Simulation summary

crystal, system, functional, remark, thermochemical reaction threshold ΔE(0 K) [eV]
Cl⁺ fragment ion production via e⁻ + TeCl(NiPr2) → Te(NiPr2) + Cl⁺ + 2e⁻ in the gas phase, -, CCSD(T)//ωB97X-D3(BJ), not checked against measurements, 15.62
gas-phase dissociative ionization e⁻ + WCl5(NMe3) → WCl5⁺ + NMe3 + 2 e⁻, -, r2SCAN-D4//ωB97X-D3(BJ), not checked against measurements, 9.33
gas-phase dissociative ionization e⁻ + Hf(OMe)4(SMe2) → Hf(OMe)3(SMe2) + OCH3⁺ (rearranged) + 2 e⁻, -, PBE0-D3(BJ)//ωB97X-D3(BJ), not checked against measurements, 12.22
the gas-phase dissociative ionization e⁻ + Sb(SMe)3 → Sb(SMe)2 + SMe⁺ (rearranged) + 2 e⁻, -, PBE0-D3(BJ)//ωB97X-D3(BJ), not checked against measurements, 10.44
gas-phase dissociative ionization e⁻ + Zr(NMe2)3(O2CH) → Zr(NMe2)3 + O2CH⁺ (rearranged) + 2 e⁻, -, PBE0-D3(BJ)//ωB97X-D3(BJ), not checked against measurements, 13.10
gas-phase dissociative electron attachment e⁻ + W(CO)4(NCMe) → W(CO)3(NCMe)⁻ (rearranged) + CO, NCMe: acetonitrile, B2GP-PLYP-D3(BJ)//ωB97X-D3(BJ), not checked against measurements, -0.10
gas-phase dissociative electron attachment e⁻ + Nb(O)Et3 → NbEt3⁻ (rearranged) + O, -, PBE0-D3(BJ)//ωB97X-D3(BJ), not checked against measurements, 7.12
gas-phase dissociative electron attachment e⁻ + ZnHPh → ZnH⁻ + Ph, -, CCSD(T)//ωB97X-D3(BJ), not checked against measurements, 2.91
the gas-phase dissociative electron attachment e⁻ + CoCp(N2) → CoCp⁻ + N2, -, CCSD(T)//ωB97X-D3(BJ), not checked against measurements; some of this molecule's thresholds have a large triples correction; a structure keeps a stray imaginary mode, 0.29
gas-phase ion-pair formation e⁻ + Co(vtms)(CO)(NO) → Co(vtms)(NO)⁻ + CO⁺ + e⁻, vtms: vinyltrimethylsilane, B2GP-PLYP-D3(BJ)//ωB97X-D3(BJ), not checked against measurements, 14.56
the gas-phase dissociative ionization e⁻ + Hf(OMe)4(PMe3) → Hf(OMe)4 + PMe3⁺ + 2 e⁻, -, r2SCAN-D4//ωB97X-D3(BJ), not checked against measurements, 8.03
gas-phase dissociative ionization e⁻ + OsCp2 → OsCp + Cp⁺ + 2 e⁻, -, CCSD(T)//ωB97X-D3(BJ), not checked against measurements; a structure keeps a stray imaginary mode, 15.07
the gas-phase dissociative electron attachment e⁻ + NbPhCl4 → NbCl4 + Ph⁻, -, B2GP-PLYP-D3(BJ)//ωB97X-D3(BJ), not checked against measurements, 1.31
gas-phase ion-pair formation e⁻ + FeCpEt(CO)2 → FeEt(CO)2⁺ + Cp⁻ + e⁻, -, PBE0-D3(BJ)//ωB97X-D3(BJ), not checked against measurements, 8.35
gas-phase ion-pair formation e⁻ + AsMe2(NEt2) → AsMe2⁻ + NEt2⁺ (rearranged) + e⁻, -, B2GP-PLYP-D3(BJ)//ωB97X-D3(BJ), not checked against measurements, 6.85
the gas-phase ion-pair formation e⁻ + SbH2(NMe2) → SbH2⁻ + NMe2⁺ (rearranged) + e⁻, -, PBE0-D3(BJ)//ωB97X-D3(BJ), not checked against measurements, 6.52
gas-phase ion-pair formation e⁻ + Ti(NHtBu)(OMe)3 → Ti(NHtBu)(OMe)2⁺ + OCH3⁻ + e⁻, -, B2GP-PLYP-D3(BJ)//ωB97X-D3(BJ), not checked against measurements, 8.73
gas-phase dissociative ionization e⁻ + PdCpH → PdCp + H⁺ + 2 e⁻, -, ωB97M-V//ωB97X-D3(BJ), "not checked against measurements; unsure, as CCSD(T) disagrees; a structure keeps a stray imaginary mode", 15.78
the gas-phase dissociative ionization e⁻ + Ge(NH2)(dmamp) → Ge(NH2)⁺ + dmamp + 2 e⁻, dmamp: 1-dimethylamino-2-methyl-2-propoxo, ωB97M-V//ωB97X-D3(BJ), not checked against measurements, 10.89
gas-phase dissociative ionization e⁻ + Co(CO)(NO)(PMe3) → Co(CO)(PMe3)⁺ + NO + 2 e⁻, -, B2GP-PLYP-D3(BJ)//ωB97X-D3(BJ), not checked against measurements, 7.20
gas-phase dissociative ionization e⁻ + Ni(CO)2(NCMe) → Ni(CO)(NCMe) + CO⁺ + 2 e⁻, NCMe: acetonitrile, r2SCAN-D4//ωB97X-D3(BJ), not checked against measurements, 15.48
gas-phase dissociative ionization e⁻ + GaMe2(SiCl3) → GaMe(SiCl3)⁺ + CH3 + 2 e⁻, -, CCSD(T)//ωB97X-D3(BJ), not checked against measurements, 9.67
gas-phase dissociative ionization e⁻ + Mg(OH)(hfac) → Mg(hfac) + OH⁺ + 2 e⁻, hfac: hexafluoroacetylacetonato, r2SCAN-D4//ωB97X-D3(BJ), not checked against measurements, 17.63
electron-impact ion-pair formation from gas-phase TaCl4(OH) giving TaCl3(OH)⁺ and Cl⁻, -, CCSD(T)//ωB97X-D3(BJ), not checked against measurements, 6.98
gas-phase dissociative electron attachment e⁻ + Co(tBu-dad)2 → Co(tBu-dad)⁻ + tBu-dad, "tBu-dad: 1,4-di-tert-butyl-1,4-diazabutadiene", r2SCAN-D4//ωB97X-D3(BJ), not checked against measurements; a ground state's spin is unsure, 2.61
gas-phase negative ion formation via e⁻ + TaCl5(OH2) → TaCl4(OH2)⁻ + Cl, -, CCSD(T)//ωB97X-D3(BJ), not checked against measurements, 1.99
gas-phase dissociative ionization e⁻ + Cu(nacnac)(N2) → Cu(nacnac)⁺ + N2 + 2 e⁻, "nacnac: N,N'-dimethyl-2,4-pentanediiminato", ωB97M-V//ωB97X-D3(BJ), not checked against measurements, 7.10
the gas-phase dissociative electron attachment e⁻ + SnMe3(NCO) → SnMe3⁻ + NCO, -, CCSD(T)//ωB97X-D3(BJ), not checked against measurements, 2.65
gas-phase dissociative electron attachment e⁻ + Ti(NHMe)(NMe2)3 → Ti(NMe2)3 + NHMe⁻, -, PBE0-D3(BJ)//ωB97X-D3(BJ), not checked against measurements, 3.18
gas-phase dissociative ionization e⁻ + BMe2(tBu) → BMe(tBu)⁺ + CH3 + 2 e⁻, -, B2GP-PLYP-D3(BJ)//ωB97X-D3(BJ), not checked against measurements, 10.04
gas-phase dissociative electron attachment e⁻ + MoCp(NO) → Mo(NO) + Cp⁻, -, CCSD(T)//ωB97X-D3(BJ), not checked against measurements; some of this molecule's thresholds have a large triples correction; a ground state's spin is unsure, 2.00
gas-phase dissociative ionization e⁻ + SiMe3(NEtMe) → SiMe2(NEtMe)⁺ + CH3 + 2 e⁻, -, CCSD(T)//ωB97X-D3(BJ), not checked against measurements, 9.22